Computed values

Q: What does r2SCAN give for tetragonal Nb₇Sn (space group I4/mmm) (-1.2% (110) biaxial strain)?
A: The out-of-plane strain normal to (110) is 1.431 %.